Simulation summary

According to r2SCAN+rVV10, melt-quenched amorphous TiO₂–Nb₂O₅–Ta₂O₅–Bi₂O₃ (46.2 mol% TiO₂, 20 mol% Nb₂O₅, 18.5 mol% Ta₂O₅, 15.4 mol% Bi₂O₃) (remark: a learned potential made the glass; this method failed its lab check; its conductivities tend to be low) has a Allen-Feldman thermal conductivity (600 K) of 0.839 W/(m K).
According to r2SCAN+rVV10, melt-quenched amorphous Hf₀.₃₈Zr₀.₂₉La₀.₂₁Mg₀.₁₂O₀.₈₉N₀.₅₉ (remark: a learned potential made the glass; this method failed its lab check; its conductivities tend to be low) has a Allen-Feldman thermal conductivity (100 K) of 0.385 W/(m K), a Allen-Feldman thermal conductivity (150 K) of 0.524 W/(m K), a Allen-Feldman thermal conductivity (200 K) of 0.626 W/(m K), a Allen-Feldman thermal conductivity (250 K) of 0.698 W/(m K), a Allen-Feldman thermal conductivity (400 K) of 0.812 W/(m K) and a Allen-Feldman thermal conductivity (500 K) of 0.846 W/(m K).
According to r2SCAN+rVV10, melt-quenched amorphous ZrO₂-SiO₂-TeO₂ (molar ratio 21:10:69) (remark: a learned potential made the glass; this method failed its lab check; its conductivities tend to be low) has a Allen-Feldman thermal conductivity (600 K) of 0.601 W/(m K).
According to r2SCAN+rVV10, melt-quenched amorphous As₄₄Se₃₄Ge₂₂ (remark: a learned potential made the glass; this method failed its lab check; its conductivities tend to be low) has a Allen-Feldman thermal conductivity (600 K) of 0.169 W/(m K).
At the r2SCAN+rVV10 level, melt-quenched amorphous SiO₂–CaO–TiO₂ (55 mol% SiO₂, 37 mol% CaO, 8 mol% TiO₂) (remark: a learned potential made the glass; this method failed its lab check; its conductivities tend to be low) shows a Allen-Feldman thermal conductivity (600 K) of 0.944 W/(m K).
At the r2SCAN+rVV10 level, melt-quenched amorphous Se₆₀Ge₂₂Sb₁₈ (remark: a learned potential made the glass; this method failed its lab check; its conductivities tend to be low) shows a Allen-Feldman thermal conductivity (100 K) of 0.141 W/(m K), a Allen-Feldman thermal conductivity (150 K) of 0.150 W/(m K), a Allen-Feldman thermal conductivity (200 K) of 0.153 W/(m K), a Allen-Feldman thermal conductivity (250 K) of 0.155 W/(m K), a Allen-Feldman thermal conductivity (400 K) of 0.157 W/(m K) and a Allen-Feldman thermal conductivity (500 K) of 0.158 W/(m K).
According to r2SCAN+rVV10, melt-quenched amorphous Si₀.₇₁Y₀.₂La₀.₀₉O₁.₀₉N₀.₅₁ (remark: a learned potential made the glass; this method failed its lab check; its conductivities tend to be low) has a Allen-Feldman thermal conductivity (600 K) of 0.956 W/(m K).
According to r2SCAN+rVV10, melt-quenched amorphous TiO₂-La₂O₃ (molar ratio 92.5:7.5) (remark: a learned potential made the glass; this method failed its lab check; its conductivities tend to be low) has a Allen-Feldman thermal conductivity (600 K) of 1.28 W/(m K).